Calculations on Ti5Fe2GaC5 (space group P4/mmm) with PBEsol yield an elastic shear modulus of 144 GPa and an elastic modulus (E) of 357 GPa.
Calculations on niobium chromium carbide (NbCr2C2) (space group P-3m1, #164) with PBEsol yield an elastic shear modulus of 82 GPa and an elastic modulus (E) of 227 GPa.
Calculations on magnesium chromium arsenide (MgCrAs) (space group P4/nmm, #129) with r2SCAN+rVV10 yield an elastic shear modulus of 44 GPa and an elastic modulus (E) of 111 GPa.
With r²SCAN, we obtain for cobalt germanide (Co7Ge3) (space group C2/m, #12) an elastic shear modulus of 73 GPa and an elastic modulus (E) of 194 GPa.
With r²SCAN, we obtain for rhenium osmium boride (Re9Os9B2) (space group P-6m2, #187) an elastic shear modulus of 243 GPa and an elastic modulus (E) of 607 GPa.
Calculations on CoNiGe (space group P63/mmc) with r²SCAN yield an elastic shear modulus of 57 GPa and an elastic modulus (E) of 155 GPa.
Calculations on the Mn-Fe compound Mn3Fe (space group Immm, #71) with r²SCAN yield an elastic shear modulus of 77 GPa and an elastic modulus (E) of 180 GPa.
With r²SCAN, we obtain for ScZnIn (space group F-43m) an elastic shear modulus of 48 GPa and an elastic modulus (E) of 119 GPa.
With r²SCAN, we obtain for the Nb-Mn-Fe-Al compound NbMnFeAl (space group F-43m, #216) an elastic shear modulus of 67 GPa and an elastic modulus (E) of 174 GPa.
With r²SCAN, we obtain for tantalum carbide (Ta3C) (space group R-3m, #166) an elastic shear modulus of 52 GPa and an elastic modulus (E) of 146 GPa.
With r2SCAN+rVV10, we obtain for NbP2Se6 (space group P1, #1) an elastic shear modulus of 14 GPa and an elastic modulus (E) of 35 GPa.
With r2SCAN+rVV10, we obtain for lithium calcium bismuth oxide (LiCa2BiO) (space group P4/mmm, #123) an elastic shear modulus of 48 GPa and an elastic modulus (E) of 114 GPa.
Calculations on gallium vanadium oxide (GaV2O4) (space group I4_1/amd, #141) with r2SCAN+U yield an elastic shear modulus of 76 GPa and an elastic modulus (E) of 204 GPa.
Calculations on copper platinum oxide (Cu3PtO4) (space group Pmna, #53) with r2SCAN+U+rVV10 yield an elastic shear modulus of 37.4 GPa and an elastic modulus (E) of 105 GPa.
With r²SCAN, we obtain for BaB3C2N (space group C2, #5) an elastic shear modulus of 61 GPa and an elastic modulus (E) of 155 GPa.
Calculations on calcium ruthenium oxide (Ca2Ru2O7) (space group Ima2, #46) with r²SCAN yield an elastic shear modulus of 88 GPa and an elastic modulus (E) of 223 GPa.
Calculations on the Mn-Fe-Co-Zn compound Mn4FeCo7Zn8 (space group P1, #1) with r²SCAN yield an elastic shear modulus of 60 GPa and an elastic modulus (E) of 155 GPa.
With r²SCAN, we obtain for OsSbO4 (space group P2_1/m, #11) an elastic shear modulus of 38 GPa and an elastic modulus (E) of 103 GPa.
With r²SCAN, we obtain for L12 Fe3Ge an elastic shear modulus of 74 GPa and an elastic modulus (E) of 194 GPa.
Calculations on sodium iron selenide (NaFeSe2) (space group Fddd, #70) with r²SCAN yield an elastic shear modulus of 10 GPa and an elastic modulus (E) of 25 GPa.
Calculations on MnFe2P3 (space group Pnma) with r²SCAN yield an elastic shear modulus of 134 GPa and an elastic modulus (E) of 312 GPa.
With r²SCAN, we obtain for Mg2Zr5O12 (space group P-1) an elastic shear modulus of 76 GPa and an elastic modulus (E) of 200 GPa.
Calculations on FePO4 (space group C2, #5) with r2SCAN+U yield an elastic shear modulus of 28 GPa and an elastic modulus (E) of 73 GPa.
Calculations on Mn4Pd3Zn (space group Pmmm) with r²SCAN yield an elastic shear modulus of 59 GPa and an elastic modulus (E) of 153 GPa.
Calculations on the Fe-Co-Ga compound Fe3Co4Ga (space group Im-3m, #229) with r²SCAN yield an elastic shear modulus of 114 GPa and an elastic modulus (E) of 288 GPa.
With r²SCAN, we obtain for apatite-type Ba10(PO4)6S an elastic shear modulus of 30 GPa and an elastic modulus (E) of 78 GPa.
Calculations on the V-Pt compound VPt3 (space group Pm-3m, #221) with r²SCAN yield an elastic shear modulus of 116 GPa and an elastic modulus (E) of 302 GPa.
Calculations on iron aluminum oxide (Fe2AlO4) (space group Imma, #74) with r2SCAN+U yield an elastic shear modulus of 86 GPa and an elastic modulus (E) of 225 GPa.
With r²SCAN, we obtain for magnesium zinc oxide (Mg2ZnO3) (space group R3m, #160) an elastic shear modulus of 48 GPa and an elastic modulus (E) of 129 GPa.
With r²SCAN, we obtain for HfNbC2 (space group R-3m) an elastic shear modulus of 208 GPa and an elastic modulus (E) of 501 GPa.
With r²SCAN, we obtain for P3N5 (space group P21/c) an elastic shear modulus of 78 GPa and an elastic modulus (E) of 177 GPa.
With r²SCAN, we obtain for the Co-Al compound Co2Al (space group Pnma, #62) an elastic shear modulus of 69 GPa and an elastic modulus (E) of 181 GPa.